Computed values

We ran r2SCAN+rVV10 on Pb2Te3 (C2/c) and found that its bulk modulus is 31 GPa.

We ran r2SCAN on trigonal BaGeTeO6 (P312) and found that its bulk modulus is 106 GPa.

When tetragonal Hg5Te4Se (I-4) is calculated with r2SCAN+rVV10, the bulk modulus is 45 GPa.

We ran r2SCAN on orthorhombic Ti3Ta (Imm2) and found that its bulk modulus is 127 GPa.

We ran r2SCAN on monoclinic Sr2Bi2O5 (P21/m) and found that its bulk modulus is 50 GPa.

When monoclinic Ca3RhC4 (C2/m) is calculated with r2SCAN, the bulk modulus is 73 GPa.

We ran r2SCAN on tetragonal Na4IrO5 (I4) and found that its bulk modulus is 50 GPa.

When langasite-type La3Ga5ZrO14 is calculated with r2SCAN, the bulk modulus is 134 GPa.

When Fe2MoAl (Fm-3m) is calculated with r2SCAN, the bulk modulus is 158 GPa.

We ran r2SCAN on monoclinic Ca8MnFe2N8 (C2/m) and found that its bulk modulus is 81 GPa.

When Mg2CdSe3 (Cc) is calculated with r2SCAN+rVV10, the bulk modulus is 52 GPa.

We ran r2SCAN on NbO(AsO4) (Pnma) and found that its bulk modulus is 117 GPa.

We ran r2SCAN+rVV10 on trigonal Mg3MnTe4 (P-3m1) and found that its bulk modulus is 53 GPa.

When orthorhombic Zr2Se (Pnnm) is calculated with r2SCAN, the bulk modulus is 125 GPa.

We ran PBEsol on hexagonal Ti2GeN (P63/mmc) and found that its bulk modulus is 183 GPa.

When hexagonal Ag7Sn (P-6m2) is calculated with PBEsol, the bulk modulus is 111 GPa.